DFT results

With r2SCAN on HSE06 geometries, we obtain for the point defect Rh$_{i}$ in alpha-Al$_{2}$O$_{3}$ (space group R$\bar{3}$c, no. 167) (charge 0, spin 1/2, about C1 symmetry, nucleus: O with 4 Al at 1.91 to 2.06 Å and 1 Rh at 2.26 Å, 2.26 Å from the atom with the most spin) a ¹⁷O quadrupolar coupling constant C$_{Q}$ of 2.09 MHz and a spin density integrated over the atom's Voronoi cell of 0.061 electrons. With HSE06 on r2SCAN geometries, we obtain for an O atom (neighbours Zn at 1.94 Å (which has 3 O), Zn at 1.95 Å (4 O), Zn at 1.98 Å (4 O), Zn at 2.02 Å (4 O); 2.9 Å from the defect) at an O vacancy holding one H (charge 0; as H on metal; the missing O was bonded to 1 Ga and 2 Zn; nearest metals Ga at 1.6 Å, Zn at 1.9 Å, Zn at 1.9 Å, Zn at 2.9 Å and Ga at 3.2 Å) in amorphous ternary oxide containing gallium and zinc in a mole ratio of 1 to 5 (remark: a learned potential made the glass; it may ionize in a larger cell; this form is never the stable one in HSE06) an integrated s spin density within the atom's PAW sphere of 0.007 electrons and a p component of the local spin magnetization in the PAW sphere of 0.053 electrons. Calculations on a surface O atom (bonded to 2 H and Ga; donating 2 H bonds to O; 0.5 Å below the adsorbate-free surface's top heavy atom) beside the adsorbed product of the step O-GaMe2* → O-Ga(CH2)* + CH4 (earlier: GaMe3 binds at O-H and loses Me as CH4) on hydroxylated β-Ga2O3(010), with 5.8 terminal OH and 5.8 bridging OH per nm² (coverage 0.73 per nm²) with PBEsol ΔSCF on r2SCAN+rVV10 geometries (remark: its lab check passed, but had no case like this; the product may have lower forms) yield an O 1s core ionization energy (relative to the vacuum level of the surface with no adsorbate, calibrated using one experimental peak) of 537.69 eV and a ΔE$_{B}$(O 1s) relative to the substrate line of 1.92 eV. With r2SCAN molecular dynamics, we obtain for one impact of a neutral 50 eV Ar atom on α-cristobalite SiO$_{2}$(101) bearing 4.9 single silanols per nm² plus 4.9 added HCl per nm² (incident along the normal, aimed at a point 0.1 Å from the highest Si atom, on a line that passes 1.42 Å from Cl 2.3 Å above the top and 0.07 Å from H 0.8 Å above the top, slab at 0 K, at the moment of the greatest force on the projectile) (remark: one trajectory, not a mean) a force on the bombarding species of 31.6 eV/Å, a projectile–nearest O distance of 1.60 Å, a depth of the impinging particle referenced to the topmost atom of the host (positive downwards) of -1.32 Å and a projectile kinetic energy of 21.75 eV. Calculations on an O atom (bonded to 1 In, 1 Ga and 2 Zn; 2.62 Å from the defect) at interstitial H (charge +1; as a hydroxyl; nearest metals Ga at 2.5 Å, In at 2.6 Å, Zn at 2.7 Å, In at 2.8 Å and Ga at 2.8 Å) in amorphous In-Ga-Zn oxide (In:Ga:Zn = 2:3:1) with HSE06 on r2SCAN geometries (remark: such values missed their lab check; a learned potential made the glass) yield a ¹⁷O quadrupolar coupling constant C_Q of 2.09 MHz. Calculations on an O atom (neighbours Ga at 1.88 Å (which has 5 O), Ga at 1.91 Å (5 O), Ga at 1.95 Å (5 O)) in amorphous In-Ga oxide (In:Ga = 1:5) (defect-free, quenched sample 8, 1 eV broadening, energy scale calibrated to ZnO's measured peak) with LAK with a full core hole on r2SCAN geometries (remark: not checked against measurements; a learned potential made the glass) yield an O K-edge absorption cross section at the 1st of 3 peaks of 0.92 Mb, a X-ray absorption cross-section σ at the 2nd of 3 O K-edge peaks of 0.82 Mb and an oxygen K-edge X-ray absorption cross section at peak 3 of 3 of 0.81 Mb. With r2SCAN+rVV10//rev-vdW-DF2, we obtain for Mo(CH$_{2}$CHCH$_{2}$)$_{4}$ on NH/Mo(110) at a precoverage of 9.1 NH/nm² (1.75 nm² cell) (remark: the same calculation in rev-vdW-DF2 missed its lab check on clean surfaces; the layer rearranges into a higher form than its reference, and a lower one may exist; the layer has a lower arrangement that the search missed) an adsorbate binding energy (negative = attractive) of -1.96 eV and a weakening of adsorption relative to the clean surface (positive if weaker) of 0.99 eV. With r2SCAN+rVV10, we obtain for a polar o-phase (Pca21) Hf$_{0.5}$Zr$_{0.5}$O$_{2}$ (111) film with 10 layers of metal ions and vacuum on both sides (polar axis c, Hf and Zr in alternate planes, with 1 × (OH⁻ added on the positive face and H⁺ added on the negative face) per 45 Å² cell) (remark: not checked against measurements) a (d_1,2 − d$_{bulk}$)/d$_{bulk}$ for cation planes numbered from the +P face of 0.4 %, a (d_2,3 − d$_{bulk}$)/d$_{bulk}$ for cation planes numbered from the +P face of -0.2 %, a (d_3,4 − d$_{bulk}$)/d$_{bulk}$ for cation planes numbered from the +P face of -0.1 %, a (d_4,5 − d$_{bulk}$)/d$_{bulk}$ for cation planes numbered from the +P face of 0.0 %, a (d_5,6 − d$_{bulk}$)/d$_{bulk}$ for cation planes numbered from the +P face of 0.0 % and a (d_6,7 − d$_{bulk}$)/d$_{bulk}$ for cation planes numbered from the +P face of 0.0 %. With RPBE//r2SCAN+rVV10, we obtain for the etch step SF4(g) → F (on 1 Ge) + SF3 (on 1 O) (SF4 breaking its S-F bond) on pristine rutile GeO$_{2}$(110) (1.07 nm² cell) (remark: not checked against measurements; sensitive to the slab's thickness) a reaction energy from separated reactants to product of -0.51 eV. With r2SCAN on HSE06 geometries, we obtain for a nearest-neighbor Cl$_{O}$–Ga$_{Zr}$ pair in monoclinic ZrO$_{2}$ (space group P2$_{1}$/c, no. 14) (charge -1, spin 1/2, on the O site with 3 Zr at a mean 2.09 Å, about C1 symmetry, nucleus: Zr with 7 O at 2.03 to 2.32 Å, 3.97 Å from the atom with the most spin) (remark: hardly checked against measurements for such a metal; this charge is never the stable one; much of the isotropic part may be the PAW potential's error; the isotropic part is numerically unsure by about 3 MHz; the orbital term is left out, and may be large; the isotropic part lacks core polarization; in a test radical the isotropic part was over 25% off the all-electron value) an isotropic hyperfine parameter a for zirconium-91 of 5.50 MHz. Calculations on an In atom (bonded to 5 O; 2.55 Å from the defect) at an O vacancy (charge +2; the missing O was bonded to 2 In, 1 Ga and 1 Zn; nearest metals In at 2.4 Å, In at 2.5 Å, Ga at 2.6 Å, Zn at 2.9 Å and Zn at 3.0 Å) in amorphous mixed oxide of indium, gallium and zinc in the atomic proportions 3:2:1 with LAK on r2SCAN geometries (remark: such values missed their lab check, which had only other elements; a learned potential made the glass) yield a C_Q(¹¹⁵In) of -272 MHz. With TASK, we obtain for N_O-H complex near the a-Al$_{2}$O$_{3}$/a-InGaZnO$_{4}$ interface (6.6 Å into the amorphous InGaZnO4 from interface 2) (remark: one site in one model; a metastable level in HSE06; the glass itself may hold the carrier; the passivant doesn't stay bonded at the defect; includes a wider rearrangement of the stack; an unsure charge correction; the same calculation in HSE06 missed its lab check) a (+5/+4) charge transition level above the VBM of amorphous InGaZnO$_{4}$ of 0.43 eV and a (+4/+3) charge transition level above the VBM of amorphous InGaZnO$_{4}$ of 1.92 eV. With rev-vdW-DF2, we obtain for MoI$_{4}$* + H* ⟶ MoI$_{3}$* + HI* over the Si-terminated tetragonal-phase MoSi$_{2}$(112) slab precovered with 7.3 H atoms per nm² (1.24 nm² cell) (remark: this method missed its lab check on clean surfaces' barriers; the surface itself rearranges; the layer rearranges into a higher form than its reference, and a lower one may exist; the clean surface was searched harder than the layer; only an estimate, as no saddle converged) a change in apparent activation energy relative to the clean surface, both measured from the gas phase of 1.94 eV. Calculations on the reaction Ti(CH3)2Cp2(g) + 16 SiH2I2(g) → TiSi2(s) + 2 SiI4(g) + 12 SiI2(g) + 12 CH4(g) with optB88-vdW//rev-vdW-DF2 (remark: this method missed its lab check, putting depositions too far uphill) yield a ΔE$_{el}$ for the reaction of 1.92 eV, a free energy of reaction, ΔG$_{r}$, at 200 °C and a partial pressure of 1 bar for each gas of -2.76 eV, a free energy of reaction, ΔG$_{r}$, at 300 °C and a partial pressure of 1 bar for each gas of -4.03 eV and a free energy of reaction, ΔG$_{r}$, at 400 °C and a partial pressure of 1 bar for each gas of -5.27 eV. Calculations on an O atom (bonded to 3 In and 1 Ga at 1.92 to 2.34 Å) in amorphous In-Ga oxide (In:Ga = 2:1) (defect-free, quenched sample 4) with r2SCAN (remark: such values missed their lab check; a learned potential made the glass) yield a ¹⁷O quadrupolar coupling constant C_Q of 3.35 MHz and a quadrupolar asymmetry parameter η$_{Q}$ of 0.83. Calculations on CH$_{3}$CH(CH$_{3}$)NCHCNC(CH$_{3}$)CH$_{3}$(a) → CH$_{3}$CH(CH$_{2}$)NCHCNC(CH$_{3}$)CH$_{3}$(a) + H(a) on CoSi$_{2}$(110)-Co/Si with rev-vdW-DF2 (remark: not checked against measurements) yield a reaction energy for separately adsorbed reactants and products of 0.20 eV. With RPBE//rev-vdW-DF2, we obtain for the dissociation of adsorbed CH$_{3}$CHCHC into adsorbed CH$_{2}$CHCHC and H on Rh(100) an E$_{TS}$ − E$_{IS}$, with the adsorbed reactant as initial state of 0.84 eV. Calculations on a nearest-neighbor B$_{Ga}$–Be$_{i}$ pair in α-GaN (charge +1, spin 1/2, about Cs symmetry, nucleus: Be with 3 N at 1.62 to 1.80 Å, 1 B at 1.89 Å and 3 Ga at 2.38 to 2.54 Å, part of the defect, 1.89 Å from the atom with the most spin) with HSE06 (remark: this charge is never the stable one) yield a smallest-magnitude principal ⁹Be hyperfine value of -1.01 MHz, a middle in absolute value of the three ⁹Be principal hyperfine couplings of 1.10 MHz and a principal ⁹Be hyperfine coupling largest in magnitude of 1.31 MHz. With r2SCAN with a full core hole, we obtain for an O atom (neighbours Zn at 2.00 Å (which has 4 O), Zn at 2.09 Å (4 O), In at 2.11 Å (5 O), In at 2.20 Å (6 O)) in amorphous mixed oxide of indium, gallium and zinc in the atomic proportions 1:1:4 (defect-free, quenched sample 6, 1 eV broadening, energy scale calibrated to ZnO's measured peak) (remark: not checked against measurements; a learned potential made the glass) an O K-edge absorption cross section at the 1st of 4 peaks of 1.00 Mb, a X-ray absorption cross-section σ at the 2nd of 4 O K-edge peaks of 0.87 Mb, an oxygen K-edge X-ray absorption cross section at peak 3 of 4 of 0.66 Mb and an O K-edge NEXAFS peak height (absolute cross section, 4th of 4 peaks) of 0.46 Mb. With HSE06, we obtain for the point defect Rh$_{Ti}$ in rhombohedral Pb$_{2}$ZrTiO$_{6}$ (space group R3m, no. 160) a PL FWHM (300 K, electron capture, initial charge 0) of 0.59 eV. With HSE06, we obtain for the point defect Ir$_{In}$ in zinc-blende InP (space group F$\bar{4}$3m, no. 216) (in its lowest form at each charge) (remark: the spin is unsure) a P$_{min}$ (q = 0), lowest principal value of the elastic dipole tensor P$_{ij}$ (P > 0 for expansion) of -10.4 eV, an intermediate eigenvalue of the elastic dipole tensor in charge state 0 (positive for lattice expansion) of -5.4 eV and a largest principal value of the elastic dipole tensor in charge state 0 (positive for lattice expansion) of -5.4 eV. Calculations on a Cl atom (bonded to Si of the surface) of reacted ClF3 (split into Cl (on Si) and 3 × F (on Si)) on Si0.5Ge0.5(100), with OH on each dimer's Si and H on its Ge, on alternate sides of the row (coverage 0.82 per nm²) with r2SCAN on r2SCAN+rVV10 geometries (remark: one random arrangement of the alloy; other products may be lower) yield a ground-state Bader charge of Cl of -0.75 e, a Bader charge on Cl in the core-hole state, including the charge of the hole of 0.02 e and an increase in the adsorbate's Bader electron population with the core hole (an overestimate of the charge transfer) of 0.23. With r2SCAN+rVV10, we obtain for the band of the bend of OH bonded to Ga (one mode per cell) at the reacting site before the step O-H* + O-SiMe2(NMe2)* → (O)2SiMe2* + HNMe2 (earlier: SiMe2(NMe2)2 binds at O-H and loses NMe2 as HNMe2) on amorphous InGaZnO4 with 6.9 OH per nm² (1.2 nm² cell) (remark: not checked against measurements; one small patch, and a learned potential made the glass) an IR intensity per cell with the field normal to the surface of 12 km/mol. With ωB97M-V/SMD//B3LYP-D4, we obtain for the second intermediate in the aqueous cleavage of the W-O bond of WO2(OH)-OWO2OH (a cluster model of WO3) by HF (2 further explicit waters, etchant at 1 mol/L, a path on which the metal first binds the new group; at this point: with the bond whole and a new group other than water on the metal) a Wiberg bond order between the central W and the leaving O of 0.66, an IAO-derived charge of the tungsten center of 2.12 e, a charge of the departing O atom in the intrinsic atomic orbital basis of -0.81 e and a Wiberg bond order of the new W–F bond of 0.62.